Computed values

* clean GaAs(110) slab, surface As atom (bonded to 3 Ga, and to Si of the adsorbate; 0.4 Å below the adsorbate-free surface's top heavy atom) beside reacted SiH2I2 (split into H2ISi (on As) and I (on Ga)), surface coverage 0.74 nm⁻²: r²SCAN ΔSCF on r²SCAN+rVV10 geometries (remark: its lab check passed, but had no case like this; other products may be lower) E_B(As 3d5/2) − E_B(substrate As 3d5/2) 0.56 eV, As 3d5/2 CLS in the initial-state approximation, relative to the substrate peak 0.33 eV, final-state term of ΔE_B(As 3d5/2) relative to the substrate peak 0.23 eV